r2SCAN+rVV10 gives a gain peak (mostly the O-H stretch of OH bonded to Si) in the infrared difference spectrum (after less before, reacting groups only, field normal to the surface, 20 cm-1 line width) of the step Mo(CO)6 → Mo(CO)5* + CO on α-cristobalite SiO2(101) with 4.9 single silanols per nm² (1.6 nm² cell) (remark: such values missed their lab check in r2SCAN+rVV10; the product may have lower forms) a harmonic frequency ω of 3847 cm^-1. r2SCAN+rVV10 gives the band of the twist of CH2 bonded to C and N (one mode per cell) at the reacting site after the step Si-H* + Hf(NEtMe)4 → Si-NEtMe* + HfH(NEtMe)3 on Si(100)-(2×1), with one H on each dimer atom (1.2 nm² cell) (remark: the product may have lower forms) a harmonic frequency ω of 1336 cm^-1.